[DFT-HSE06] oxygen at an interstitial site near the junction of orthorhombic-phase Hf₀.₅Zr₀.₅O₂(100) and amorphous SiO₂, interface 1, 1.3 Å into a-SiO₂, charge 0: bonded to 1 O + 1 Si, charge -2: bonded to 1 Hf + 1 Si (remark: one site in one model; a metastable level; this method missed its lab check): transition level above valence band of orthorhombic Hf0.5Zr0.5O2 (0/-1) = 2.82 eV, transition level below conduction band of orthorhombic Hf0.5Zr0.5O2 (0/-1) = 2.74 eV, transition level above valence band of amorphous SiO2 (0/-1) = 3.36 eV, transition level below conduction band of amorphous SiO2 (0/-1) = 4.11 eV, transition level above valence band of orthorhombic Hf0.5Zr0.5O2 (-1/-2) = 1.55 eV, transition level below conduction band of orthorhombic Hf0.5Zr0.5O2 (-1/-2) = 4.02 eV
[DFT-HSE06] V_O near the orthorhombic Hf₀.₅Zr₀.₅O₂(100)/amorphous Al₂O₃ interface, 0.1 Å from interface 2 in a-Al₂O₃, coordinated by 2 Al, 1 Hf and 1 Zr (remark: one site in one model; a metastable level; a lower structure may be missing; this method missed its lab check): transition level above valence band of orthorhombic Hf0.5Zr0.5O2 (+2/+1) = 4.41 eV, transition level below conduction band of orthorhombic Hf0.5Zr0.5O2 (+2/+1) = 1.16 eV, transition level above valence band of amorphous Al2O3 (+2/+1) = 3.94 eV, transition level below conduction band of amorphous Al2O3 (+2/+1) = 1.50 eV